Within r2SCAN on r2SCAN+rVV10 geometries, one H2 molecule in non-crystalline Al2SiO5 (remark: not checked against measurements; a learned potential made the glass; in some cells counted from a lower form of the glass) is found to have an energy of solution at the energetically preferred site (w.r.t. the free gas, negative means bound, median of 5 model cells) of 0.04 eV. One CH4 molecule in porous methylated silica glass (SiCOH) containing two CH3 groups per three Si (modeled by Si27C18O45H54) was studied in rev-vdW-DF2 on r2SCAN+rVV10 geometries (remark: not checked against measurements; the glass is a bond-switching model), where its energy of solution at the energetically preferred site (w.r.t. the free gas, negative means bound, median of 5 model cells) equals -0.25 eV. One H2O molecule in Si22C22O33H66 model of organosilicate glass (SiCOH) with a methyl-to-silicon ratio of 1 was studied in PBE0-D3(BJ) on r2SCAN+rVV10 geometries (remark: not checked against measurements; the glass is a bond-switching model), where its energy of solution at the energetically preferred site (w.r.t. the free gas, negative means bound, median of 5 model cells) equals -0.50 eV. Within r2SCAN+rVV10, one He atom in borophosphosilicate glass (BPSG) with 3 B and 2 P atoms per 14 Si atoms (Si28B6P4O75 cell) (remark: not checked against measurements; the glass is a bond-switching model) is found to have an energy of solution at the energetically preferred site (w.r.t. the free gas, negative means bound, median of 5 model cells) of -0.04 eV and an E_sol + ΔZPE (lowest-energy site, free-gas reference, negative if bound, median of 5 cells) of -0.03 eV.